Calculated properties

non-crystalline SiO2 with 4.1 surface OH groups per square nanometer, reaction O-H* + AlMe3 → O-AlMe2* + CH4 (AlMe3 = trimethylaluminium) at a full inhibitor layer of acetic acid (bound by AcOH + OH* → C2H3O2* + H2O; 3.4 per nm²), surface cell area 1.45 nm² by optB88-vdW//r²SCAN+rVV10 (remark: not checked against measurements; one patch of a glass that a learned potential made; the slab has a lower form) -> ETS − E(separated reactants) -0.22 eV, activation energy Ea referenced to the adsorbed state 1.03 eV, ETS(inhibited) − ETS(uninhibited), each at its best site 0.72 eV, reaction energy from the separated reactants to the adsorbed products -2.70 eV, net reaction energy with reactants and products at infinite separation -2.46 eV
zeta-diniobium pentoxide, F substitutional on O, 8f Wyckoff site, 2 Nb neighbours, mean distance 1.94 Å by HSE06 (remark: this method missed its lab check on levels) -> E_ZPL (hole capture, initial charge 0) 3.80 eV, structural relaxation energy after a defect of charge 0 captures a hole 0.85 eV, mean phonon energy ħω for hole capture at q = 0 89 meV, Huang–Rhys factor (lower bound) for hole capture in the 0 charge state 9.6, classical activation barrier to radiationless hole capture at a centre of charge 0 2.53 eV, emission peak energy for radiative hole capture in charge state 0 2.94 eV
a free-standing (001) film of 8 cation layers cut from antipolar orthorhombic (Pbca) ZrO2, indexed on a 10.1 × 5.3 × 5.1 Å cell, bare by r²SCAN+rVV10 (remark: not checked against measurements) -> layer-averaged bond length for cation layer 1 (layer 1 outermost, both faces averaged) 2.065 Å, layer-averaged bond length for cation layer 2 (layer 1 outermost, both faces averaged) 2.149 Å, layer-averaged bond length for cation layer 3 (layer 1 outermost, both faces averaged) 2.151 Å, layer-averaged bond length for cation layer 4 (layer 1 outermost, both faces averaged) 2.150 Å
aqueous oxidation of the Si-C bond of SiF3-CH3 (a cluster model of a low-k organosilicate) by HO2⁻, stepwise oxidation mechanism, 3 additional explicit waters, etchant concentration 1 mol/L by ωB97M-V/C-PCM//B3LYP-D4 (remark: this method missed its lab check; probably too high, as this functional overestimates saddles with a long O-O bond) -> Gibbs energy of the second transition state relative to the separated reactants (Si-O forms, C-O forms, Si-C breaks, O-O breaks and H transfer, 25 °C) 89.1 kJ/mol
o-HfO2(100) on a-SiO2, Si atom (bonded to 4 O at 1.56 to 1.67 Å; 4.1 Å from the defect's centre; 0.4 Å into the amorphous SiO2 from the interface) at interstitial O (charge 0; 1.3 Å into the amorphous SiO2 from the interface) in a stack by r²SCAN ΔSCF on HSE06 geometries (remark: atoms' shifts narrowly missed their lab check; one small model of the interface; the frozen core made Si's shifts 12% too large in test molecules) -> Si 2p binding energy shift with respect to the same atom without the defect 0.02 eV
zinc monoxide, K substitutional on Zn, net spin moment: 1 μB for charge 0, 0 μB for charge -1 by HSE06 -> transition level ε(0/−) measured from the VBM 0.35 eV, transition level ε(0/−) measured down from the CBM 2.19 eV
the gas-phase dissociative ionization e⁻ + n-C5H12 → nPr + C2H5⁺ + 2 e⁻, parent molecule: pentane by r²SCAN-D4//ωB97X-D3(BJ) -> thermochemical threshold Eth(0 K) 11.59 eV
amorphous InGaZnO4 with a low mass density of 5.53 g cm⁻³, In atom (bonded to 5 O; 3.17 Å from the defect) at interstitial H (charge -1; as H on metal; nearest metals Zn at 1.6 Å, Ga at 2.0 Å, Zn at 3.0 Å, Zn at 3.1 Å and In at 3.2 Å) by r²SCAN (remark: such values missed their lab check, which had only other elements; a learned potential made the glass; usually not the lowest form at this charge) -> indium-115 quadrupolar coupling C_Q 163 MHz, quadrupole asymmetry parameter η 0.83